Li$_{3}$MgNiO$_{2}$F$_{3}$ [P2/m, no. 10] | DFT-r2SCAN | net moment: 0.00 μB/atom
LaSn$_{6}$Ru$_{3}$IrTe$_{6}$ [R$\bar{3}$, no. 148] | DFT-r2SCAN | net moment: 0.00 μB/atom
SrZnSnBi [I4/mmm, no. 139] | DFT-r2SCAN | net moment: 0.00 μB/atom
InSbTe4 [C2/m] | r2SCAN+rVV10 | net moment: 0.00 μB/atom
NiInO$_{3}$ [P6$_{3}$/mmc, no. 194] | DFT-r2SCAN | net moment: 0.00 μB/atom
CuZnTa$_{2}$O$_{7}$ [Pc, no. 7] | r2SCAN+U | net moment: 0.00 μB/atom
TaV$_{3}$O$_{10}$ [P1, no. 1] | r2SCAN+U | net moment: 0.00 μB/atom
Lu3Sc4MgIr8 [Pm-3m] | DFT-r2SCAN | net moment: 0.00 μB/atom
HgBe$_{4}$Te$_{5}$ [I$\bar{4}$, no. 82] | HSEsol | net moment: 0.00 μB/atom
Mn2Fe3Ni3 [Pmm2] | DFT-r2SCAN | net moment: 2.35 μB/atom
Cs2HgSnTe4 [C2/c, #15] | r2SCAN+rVV10 | net moment: 0.00 μB/atom
Pb$_{4}$Cu$_{2}$Se$_{5}$ [P$\bar{3}$m1, no. 164] | DFT-r2SCAN | net moment: 0.00 μB/atom
Sr3Pb2Ti6SnO18 [Amm2] | HSEsol | net moment: 0.00 μB/atom
Ru$_{2}$MnGe [Fm$\bar{3}$m, no. 225] | DFT-r2SCAN | net moment: 0.00 μB/atom
Fe5Al2Si6 [I-4] | DFT-r2SCAN | net moment: 0.00 μB/atom
ordered Rb$_{0.75}$Li$_{0.25}$Br [C2/m, no. 12] | r2SCAN+rVV10 | net moment: 0.00 μB/atom
Li$_{3}$In$_{7}$ [P6$_{3}$mc, no. 186] | DFT-r2SCAN | net moment: 0.00 μB/atom
Ca3GeTe4 [R-3m] | DFT-r2SCAN | net moment: 0.00 μB/atom
KTaSi2O7 [P4bm] | DFT-r2SCAN | net moment: 0.00 μB/atom
wurtz-stannite Ag$_{2}$CdGeS$_{4}$ | DFT-r2SCAN | net moment: 0.00 μB/atom
BaCu$_{2}$O [P4/nmm, no. 129] | DFT-r2SCAN | net moment: 0.00 μB/atom
Mg$_{4}$SnW$_{2}$O$_{12}$ [R$\bar{3}$, no. 148] | DFT-r2SCAN | net moment: 0.00 μB/atom
La(CO$_{3}$)(NO$_{3}$) [P$\bar{6}$m2, no. 187] | r2SCAN+rVV10 | net moment: 0.00 μB/atom
NaIr$_{2}$B$_{2}$ [I4/mmm, no. 139] | DFT-r2SCAN | net moment: 0.00 μB/atom